Simulation summary

crystal, space group, system, functional, remark, result
CaMg5La2 (100), "I4/mmm, No. 139", film thickness 9.9 Å, DFT-HSE06, doubtful: it includes the strain energy of another functional's geometry, surface energy σ 0.71 J/m²
TiPdNi4, "F-43m, No. 216", "neutral titanium on the palladium site (TiPd), 24-atom cell, chemical potentials of the pure elements", DFT (LDA), doubtful: it includes the strain energy of another functional's geometry, ΔEf -1.00 eV